DFT results

formula  space group  case  method  remark  result
Sr4Sb2Se  I-42d  carriers: both  HSE06  -  minimum vertical separation between the two lowest conduction bands near the CBM (HSE06) 0.29 eV; smallest vertical energy difference, up to 5 eV, between the electron band and the next band near the conduction band edge in HSE06 0.29 eV; hole mass m_h along the lowest-mass direction with the HSE06 hybrid functional 0.35 mₑ; m_h* in the heaviest direction (HSE06) 0.73 mₑ; HSE06 density-of-states hole mass m_dh 0.37 mₑ; assured m*_DOS,h (HSE06) 0.37 mₑ
TlGaF6  R-3  -  HSE06  or more  minimum vertical separation between the two lowest conduction bands near the CBM (HSE06) 3 eV; smallest vertical energy difference, up to 5 eV, between the electron band and the next band near the conduction band edge in HSE06 5.00 eV
PbSnS3  Pnma  carriers: electrons  HSE06  -  minimum vertical separation between the two lowest conduction bands near the CBM (HSE06) 0.00 eV; smallest vertical energy difference, up to 5 eV, between the electron band and the next band near the conduction band edge in HSE06 0.00 eV; HSE06 limited electron DOS mass 1.03 mₑ
Li2HgSiO4  I-42m  -  HSE06  or more  minimum vertical separation between the two lowest conduction bands near the CBM (HSE06) 3 eV
ZnInPTe  R3m  carriers: both  HSE06  -  minimum vertical separation between the two lowest conduction bands near the CBM (HSE06) 1.52 eV; smallest vertical energy difference, up to 5 eV, between the electron band and the next band near the conduction band edge in HSE06 1.52 eV; hole mass m_h along the lowest-mass direction with the HSE06 hybrid functional 0.27 mₑ; m_h* in the heaviest direction (HSE06) 1.13 mₑ; HSE06 density-of-states hole mass m_dh 0.38 mₑ; assured m*_DOS,h (HSE06) 0.38 mₑ
defect chalcopyrite HgAl2Te4  -  carriers: both  HSE06  -  minimum vertical separation between the two lowest conduction bands near the CBM (HSE06) 0.76 eV; smallest vertical energy difference, up to 5 eV, between the electron band and the next band near the conduction band edge in HSE06 0.76 eV; hole mass m_h along the lowest-mass direction with the HSE06 hybrid functional 0.43 mₑ; m_h* in the heaviest direction (HSE06) 0.70 mₑ; HSE06 density-of-states hole mass m_dh 0.40 mₑ; assured m*_DOS,h (HSE06) 0.40 mₑ
InO(NO3)  R-3  carriers: electrons  HSE06  -  minimum vertical separation between the two lowest conduction bands near the CBM (HSE06) 1.56 eV; smallest vertical energy difference, up to 5 eV, between the electron band and the next band near the conduction band edge in HSE06 1.56 eV; HSE06 limited electron DOS mass 0.75 mₑ
phenakite-type LiGaGeO4  -  carriers: electrons  HSE06  -  minimum vertical separation between the two lowest conduction bands near the CBM (HSE06) 2.22 eV; smallest vertical energy difference, up to 5 eV, between the electron band and the next band near the conduction band edge in HSE06 2.22 eV
ZnGeAsP  Cc  carriers: both  HSE06  -  minimum vertical separation between the two lowest conduction bands near the CBM (HSE06) 0.02 eV; smallest vertical energy difference, up to 5 eV, between the electron band and the next band near the conduction band edge in HSE06 0.02 eV; hole mass m_h along the lowest-mass direction with the HSE06 hybrid functional 0.31 mₑ; m_h* in the heaviest direction (HSE06) 0.45 mₑ; HSE06 density-of-states hole mass m_dh 0.36 mₑ; assured m*_DOS,h (HSE06) 0.36 mₑ
ZnIn2Te4  I-4  carriers: both  HSE06  -  minimum vertical separation between the two lowest conduction bands near the CBM (HSE06) 0.23 eV; smallest vertical energy difference, up to 5 eV, between the electron band and the next band near the conduction band edge in HSE06 0.23 eV; hole mass m_h along the lowest-mass direction with the HSE06 hybrid functional 0.46 mₑ; m_h* in the heaviest direction (HSE06) 0.56 mₑ; HSE06 density-of-states hole mass m_dh 0.45 mₑ; assured m*_DOS,h (HSE06) 0.45 mₑ
Ag2ZnSiO4  Pc  carriers: electrons  HSE06  -  minimum vertical separation between the two lowest conduction bands near the CBM (HSE06) 3.35 eV
Sr4Bi2Te  I-42d  carriers: both  HSE06  -  minimum vertical separation between the two lowest conduction bands near the CBM (HSE06) 0.26 eV; smallest vertical energy difference, up to 5 eV, between the electron band and the next band near the conduction band edge in HSE06 0.26 eV; hole mass m_h along the lowest-mass direction with the HSE06 hybrid functional 0.21 mₑ; m_h* in the heaviest direction (HSE06) 0.54 mₑ; HSE06 density-of-states hole mass m_dh 0.24 mₑ; assured m*_DOS,h (HSE06) 0.24 mₑ